Computed values

According to r²SCAN, Al2Ca4O11Si2 [C2, No. 5] has a modulus of rigidity of 89 GPa and a Young's modulus of 223 GPa.

According to r²SCAN+rVV10, BrSY [Pmmn, No. 59] has a total magnetic moment per atom of 0.00 μ_B/atom.